Computed values

A C atom (in C2H6N; bonded to 3 H and N; one of 4 alike) of the adsorbed product of the step Ti(NMe2)3* → Ti(NMe2)2* + NMe2* (earlier: Ti(NMe2)4 dissociates at its bond to NMe2) on bare Ir(111) (coverage 0.98 per nm²) was studied in r²SCAN ΔSCF on r²SCAN+rVV10 geometries (remark: its lab check passed, but had no case like this; the product may have lower forms), where its binding energy of the C 1s photoemission line (zero at the Fermi level, calibrated using one measured line) equals 284.84 eV.
Within HSE06 ΔSCF on r²SCAN+rVV10 geometries, a C atom (in C12H29N3Ta; bonded to 2 H, N and C; one of 4 alike) of the adsorbed product of the step O-H* + Ta(NtBu)(NEt2)3 → O-Ta(NtBu)(NEt2)2* + HNEt2 on hydroxylated monoclinic HfO2(-111), with 2.3 terminal OH and 2.3 bridging OH per nm² (coverage 0.76 per nm²) (remark: its lab check passed, but had no case like this; the product may have lower forms) is found to have a C 1s binding energy (referenced to the vacuum level of the adsorbate-free surface, calibrated to one measured line) of 290.44 eV.
A C atom (in a molecule with no bond to the surface; bonded to H, 2 C and Hf; one of 10 alike) of intact adsorbed HfCp2Cl2 on α-cristobalite SiO$_2$(101) slab with single (Q3) silanols at a coverage of 4.9 nm⁻² (0.61 nm⁻² coverage) was studied in PBEsol ΔSCF on r²SCAN+rVV10 geometries (remark: its lab check passed, but had no case like this), where its C 1s binding energy (referenced to the vacuum level of the adsorbate-free surface, calibrated to one measured line) equals 290.57 eV.
A C atom (bonded to H, C and N; 1.2 Å above the adsorbate-free surface's top heavy atom) of intact adsorbed imidazole on hydroxylated anatase TiO$_2$(001) surface (4.7 terminal OH/nm²) (0.78 nm⁻² coverage) was studied in r²SCAN ΔSCF on r²SCAN+rVV10 geometries (remark: the real surface's full reconstruction is left out), where its C 1s binding energy (referenced to the vacuum level of the adsorbate-free surface, calibrated to one measured line) equals 291.14 eV.
Within PBEsol ΔSCF on r²SCAN+rVV10 geometries, a C atom (bonded to H, 2 C and Hf; one of 2 alike) of intact adsorbed HfCp(NMe2)3 on surface-hydroxylated m-ZrO$_2$(-111) (4.5 OH_br/nm²) (0.75 nm⁻² coverage) (remark: its lab check passed, but had no case like this; partly dissociated, with a bond stretched by over 18%; at best metastable, as a reacted form is lower; a bond of the surface opens) is found to have a C 1s binding energy (referenced to the vacuum level of the adsorbate-free surface, calibrated to one measured line) of 288.45 eV.
A C atom (in C16H41HfN4; bonded to 3 H and C; one of 8 alike) of reacted Hf(NEt2)4 (turned into C16H41HfN4 (with H from the slab, on O)) on amorphous Al$_2$O$_3$ with 7.2 OH groups/nm² (0.45 nm⁻² coverage) was studied in r²SCAN ΔSCF on r²SCAN+rVV10 geometries (remark: its lab check passed, but had no case like this; one small patch, and a learned potential made the glass; the surface is metastable, as it has a lower form; other products may be lower), where its C 1s binding energy (referenced to the vacuum level of the adsorbate-free surface, calibrated to one measured line) equals 289.85 eV.